compound	space group	system	method	result	measured
AsOFCl2	P21/c	-	MN12-SX	calculated smallest valence-to-conduction band gap at the same k-point 5.159 eV	-
Bi2UO6	P-3m1	+3% biaxial (0001) strain at constant perpendicular cell length	r2SCAN	calculated smallest valence-to-conduction band gap at the same k-point 2.160 eV	-
orthorhombic Bi2Se3	Pnma	+1.5% biaxial strain in the (001) plane	HSE06	calculated smallest valence-to-conduction band gap at the same k-point 1.432 eV	unstrained Bi2Se3 (tetradymite, R-3m): band gap = 0.27 eV (298 K)
Zn7PbO8	P3m1	-	MS0	calculated smallest valence-to-conduction band gap at the same k-point 2.348 eV	-
selenium dioxide (SeO2)	Cc	-	HSE06+D3	calculated smallest valence-to-conduction band gap at the same k-point 4.817 eV; orientationally averaged effective hole mass (harmonic average) 2.466 mₑ	-
Zr2Hf2S7Se	Cm	at 4 GPa	CAM-B3LYP	calculated smallest valence-to-conduction band gap at the same k-point 3.456 eV	-
MgGeAs2	I-42d	at 1 GPa	DD-PBE0	calculated smallest valence-to-conduction band gap at the same k-point 1.285 eV	-
SnNa2BrI3	I4mm	at 1.5 GPa	HSE06	calculated smallest valence-to-conduction band gap at the same k-point 0.971 eV; orientationally averaged effective hole mass (harmonic average) 0.095 mₑ	-